Calculated properties

crystal	symmetry	functional	theoretical band-gap energy [eV]
monoclinic C₁₄H₁₆N₂S₄	#15	DFT-HSE06	4.39
Ag2PdF8	C2/m	DFT-HSE06	2.10
gamma-cobalt orthosilicate	-	DFT-HSE06	3.63
triclinic C₁₈H₂₀CuN₂O₄	#2	DFT-HSE06	3.14
hexagonal SnCoPu	#189	DFT-r2SCAN	0.00
orthorhombic AuAsTe	#29	DFT-HSE06	0.69
orthorhombic Mn₂Ta₄Si₅	#72	DFT-r2SCAN	0.00
CsAlP2SeS6	C2	DFT-HSE06	3.54
monoclinic PtCoLi₄O₆	#5	DFT-HSE06	2.21
monoclinic MnCe₂K₂Se₆	#12	r²SCAN+rVV10	0.57
Ta4NbSe10	R3m	DFT-HSE06	0.00
AlMgNa₂F₇ weberite	-	DFT-HSE06	9.19
triclinic Co₂SrRbBr₈	#2	DFT-HSE06	0.97
trigonal CuAsF₆ (copper(I) hexafluoroarsenate)	#163	DFT-HSE06	1.59
orthorhombic VPdTe₂	#53	DFT-HSE06	0.00
Cs3AtCl2	P-3m1	DFT-HSE06	4.31